When BaCaCuF7 (barium calcium copper fluoride) (space group P21/c, #14) is calculated with DFT-r2SCAN, the gap slope with pressure is -18.4 meV/GPa, the computed gap slope with log volume is 1.09 eV, the computed least direct gap slope with log volume is 0.69 eV, the log moment slope with log volume is 0.04 and the hydrostatic bulk modulus is 59.0 GPa.
We ran r2SCAN+rVV10 on C16H48Si8 (space group P-1) and found that its gap slope with pressure is 8.2 meV/GPa, its computed gap slope with log volume is -0.07 eV, its computed least direct gap slope with log volume is -0.38 eV and its hydrostatic bulk modulus is 7.9 GPa.
We ran DFT-r2SCAN on BaNd2PdO5 (space group P4/mbm) (remark: 4f levels left out) and found that its gap slope with pressure is 23.7 meV/GPa, its computed gap slope with log volume is -3.17 eV, its computed least direct gap slope with log volume is -2.72 eV and its hydrostatic bulk modulus is 134 GPa.
When SrCu2(BO3)2 (space group I-42m, #121) is calculated with DFT-r2SCAN, the gap slope with pressure is 7.7 meV/GPa, the computed gap slope with log volume is -0.47 eV, the computed least direct gap slope with log volume is -0.59 eV, the log moment slope with log volume is 0.03 and the hydrostatic bulk modulus is 60.8 GPa.
We ran r2SCAN+rVV10 on Cs2LiNbS4 (cesium lithium niobium sulfide) (space group P-1, #2) and found that its gap slope with pressure is -47.6 meV/GPa, its computed gap slope with log volume is 0.94 eV, its computed least direct gap slope with log volume is 0.72 eV and its hydrostatic bulk modulus is 19.7 GPa.
When C3H5N4NaO6 (space group P21/c) is calculated with r2SCAN+rVV10, the gap slope with pressure is -209 meV/GPa, the computed gap slope with log volume is 4.16 eV, the computed least direct gap slope with log volume is 4.80 eV and the hydrostatic bulk modulus is 20.0 GPa.
When BaSr5Te6 (space group C2/m) is calculated with r2SCAN+rVV10, the gap slope with pressure is -68.1 meV/GPa, the computed gap slope with log volume is 2.44 eV, the computed least direct gap slope with log volume is 1.59 eV and the hydrostatic bulk modulus is 35.8 GPa.
When InGa2Te3 (indium gallium telluride) (space group C2/m, #12) is calculated with r2SCAN+rVV10, the gap slope with pressure is -116 meV/GPa, the computed gap slope with log volume is 2.20 eV, the computed least direct gap slope with log volume is 2.04 eV and the hydrostatic bulk modulus is 19.0 GPa.
We ran DFT-r2SCAN on KGdP4O12 (space group C2/c, #15) and found that its gap slope with pressure is 78.3 meV/GPa, its computed gap slope with log volume is -2.68 eV, its computed least direct gap slope with log volume is -2.74 eV, its log moment slope with log volume is 0.00 and its hydrostatic bulk modulus is 34.3 GPa.
We ran r2SCAN+U on KFeF3 (potassium iron fluoride) (space group Cmmm, #65) and found that its gap slope with pressure is 16.1 meV/GPa, its computed gap slope with log volume is -1.25 eV, its computed least direct gap slope with log volume is -1.19 eV, its log moment slope with log volume is 0.07 and its hydrostatic bulk modulus is 77.6 GPa.
When Ca4Bi6O13 (calcium bismuth oxide) (space group Amm2, #38) is calculated with DFT-r2SCAN, the gap slope with pressure is -17.7 meV/GPa, the computed gap slope with log volume is 1.11 eV and the hydrostatic bulk modulus is 62.5 GPa.
We ran r2SCAN+rVV10 on C11H14N2O5 (space group P21, #4) and found that its gap slope with pressure is -34.4 meV/GPa, its computed gap slope with log volume is 0.34 eV, its computed least direct gap slope with log volume is 0.21 eV and its hydrostatic bulk modulus is 10.0 GPa.
When C18H18Cl2N2O2 (space group P-1, #2) is calculated with r2SCAN+rVV10, the gap slope with pressure is -270 meV/GPa, the computed gap slope with log volume is 3.34 eV, the computed least direct gap slope with log volume is 1.94 eV and the hydrostatic bulk modulus is 12.4 GPa.
We ran DFT-r2SCAN on Mg2[B2O4(OH)](OH) (space group P21/c, #14) and found that its gap slope with pressure is 69.8 meV/GPa, its computed gap slope with log volume is -7.23 eV, its computed least direct gap slope with log volume is -7.18 eV and its hydrostatic bulk modulus is 103 GPa.
When SrAg2CoF8 (strontium silver cobalt fluoride) (space group P1, #1) is calculated with r2SCAN+U, the gap slope with pressure is -12.5 meV/GPa, the computed gap slope with log volume is 0.75 eV, the computed least direct gap slope with log volume is 0.78 eV, the log moment slope with log volume is 0.06 and the hydrostatic bulk modulus is 60.0 GPa.
We ran DFT-r2SCAN on Sr2Zn3As2O2 (space group I4/mmm, #139) and found that its gap slope with pressure is -8.7 meV/GPa, its computed gap slope with log volume is 0.62 eV, its computed least direct gap slope with log volume is 0.32 eV and its hydrostatic bulk modulus is 70.9 GPa.
We ran r2SCAN+rVV10 on Mn2TiS6 (space group P-3m1) and found that its gap slope with pressure is -166 meV/GPa, its computed gap slope with log volume is 4.85 eV, its log moment slope with log volume is 0.27 and its hydrostatic bulk modulus is 29.2 GPa.
When Ag2ZnF6 (silver zinc fluoride) (space group P21/c, #14) is calculated with DFT-r2SCAN, the gap slope with pressure is -15.0 meV/GPa, the computed gap slope with log volume is 0.62 eV, the computed least direct gap slope with log volume is 0.86 eV, the log moment slope with log volume is 0.31 and the hydrostatic bulk modulus is 41.5 GPa.
When In2TiO5 (indium titanium oxide) (space group Pnma, #62) is calculated with DFT-r2SCAN, the gap slope with pressure is 32.7 meV/GPa, the computed gap slope with log volume is -5.91 eV, the computed least direct gap slope with log volume is -6.40 eV and the hydrostatic bulk modulus is 181 GPa.
When ordered Mg0.75Zn0.25O (space group Cm, #8) is calculated with DFT-r2SCAN, the gap slope with pressure is 26.0 meV/GPa, the computed gap slope with log volume is -3.32 eV, the computed least direct gap slope with log volume is -3.32 eV and the hydrostatic bulk modulus is 128 GPa.
When Ca2MnN3 (calcium manganese nitride) (space group C2/c, #15) is calculated with DFT-r2SCAN, the gap slope with pressure is 2.9 meV/GPa, the computed gap slope with log volume is -0.28 eV, the computed least direct gap slope with log volume is -0.28 eV, the log moment slope with log volume is 0.27 and the hydrostatic bulk modulus is 98.0 GPa.
We ran r2SCAN+rVV10 on C10H8Cl2O3 (space group Cc, #9) and found that its gap slope with pressure is -175 meV/GPa, its computed gap slope with log volume is 2.25 eV, its computed least direct gap slope with log volume is 0.81 eV and its hydrostatic bulk modulus is 12.9 GPa.
We ran DFT-r2SCAN on Sr6MnN5 (strontium manganese nitride) (space group P63/mcm, #193) and found that its gap slope with pressure is 4.8 meV/GPa, its computed gap slope with log volume is -0.32 eV, its computed least direct gap slope with log volume is -0.38 eV, its log moment slope with log volume is 0.50 and its hydrostatic bulk modulus is 68.0 GPa.
We ran DFT-r2SCAN on Ag2Te4O11 (space group P-1, #2) and found that its gap slope with pressure is 35.6 meV/GPa, its computed gap slope with log volume is -3.16 eV, its computed least direct gap slope with log volume is -2.59 eV and its hydrostatic bulk modulus is 88.9 GPa.